Compound & Symmetry & System & Functional & Remark & Mean electron mass [m_e] \\
\hline
ordered AlP$_{0.25}$As$_{0.75}$ & Amm2 & on the lattice of Ga4PAs3 & LDA & - & 0.35 \\
α-LiH$_2$N & I$\bar{4}$ & - & GLLB-SC & - & 0.59 \\
SrLa$_2$SnO$_6$ & P2$_1$/c & at 3 GPa & PBEsol & - & 0.52 \\
Ca$_4$PI$_5$ & I4/mmm & - & GLLB-SC & - & 0.46 \\
ordered RbCaCl$_{2.5}$Br$_{0.5}$ & Cmmm & - & rev-vdW-DF2 & - & 0.40 \\
Ba$_2$MgB$_6$O$_{12}$ & R$\bar{3}$ & - & PBE & - & 0.53 \\
ordered Mg$_{0.5}$Cd$_{0.5}$Se & P3m1 & - & PBE+SOC & - & 0.13 \\
HfZrGeO$_6$ & P3m1 & - & PBE & doubtful & 1.00 \\
WS2 & P63/mmc & -0.75% uniaxial strain along [1-100] & GFN1-xTB (tight binding) & doubtful & 0.83 \\
stannous bromide & Pnma & -2.4% biaxial strain in the (001) plane & vdW-DF-C09 & - & 0.74 \\
LiMg6GaO8 & P4/mmm & -2% uniaxial strain along [110] & vdW-DF-cx & - & 0.44 \\
Au$_3$NbSe$_4$ & P$\bar{4}$3m & - & PBE+D3(BJ)-ATM & - & 0.19 \\
Zn2SSe & P3m1 & +3% biaxial strain in the (0001) plane, other dimensions held & PBEsol & - & 0.12 \\
ordered In$_{0.5}$Al$_{0.5}$P$_{0.5}$Sb$_{0.5}$ & R3m & at 3 GPa & PBE & - & 0.08 \\
gamma-triphosphorus pentanitride & - & -3.6% biaxial strain in the (001) plane, other dimensions held & LDA & - & 1.24 \\
ordered Cd$_{0.5}$Hg$_{0.5}$Br$_2$ & - & two-dimensional (2D) nanosheet & PBE & - & 0.48 \\
Ta3VO10 & Pm & at 15 GPa & PBEsol & doubtful & 2.03 \\
ordered Hf$_{0.75}$Zr$_{0.25}$O$_2$ & P$\bar{4}$2m & -3% uniaxial strain along [001] & GLLB-SC & - & 1.06 \\
K$_2$BiAsSnS$_6$ & P3 & +3% biaxial strain in the (0001) plane & LDA & - & 0.75 \\
ordered CuAl$_{0.5}$Ga$_{0.5}$O$_2$ & Imm2 & +1% biaxial strain in the (001) plane & LDA & - & 0.53 \\
CdSnGe2O7 & C2 & -2.4% biaxial strain in the (001) plane & LDA & - & 0.25 \\
K2TaNbO6 & R3m & -2.25% biaxial strain in the (0001) plane & LDA & doubtful & 0.44 \\
In$_4$GeO$_8$ & C2/m & - & PBEsol & - & 0.20 \\
In$_2$YAl$_3$N$_6$ & Cm & -1% biaxial strain in the (001) plane & PBEsol & - & 0.22 \\
AlSe & - & sheet & GLLB-SC & - & 0.37 \\
Na$_3$BN$_2$ & P2$_1$/c & -1.6% biaxial strain in the (100) plane & rev-vdW-DF2 & - & 0.45 \\
TiSi$_2$O$_6$ & C2 & -1% biaxial strain in the (100) plane & r2SCAN & doubtful & 7.32 \\
Rb$_2$CuSbCl$_6$ & P$\bar{3}$m1 & - & PBE & - & 0.62 \\
GaAlSe$_3$ & C2/m & - & r2SCAN & - & 0.11 \\
ordered CuIn$_{0.5}$Al$_{0.5}$O$_2$ & C2/m & -0.5% biaxial strain in the (001) plane & AM05 & - & 0.52 \\
ScIn3O6 & R32 & R32 order with 50% unlike pairs & WC & - & 0.24 \\
AsB$_3$O$_6$ & C2 & +3% uniaxial strain along [001] & GLLB-SC & - & 1.45 \\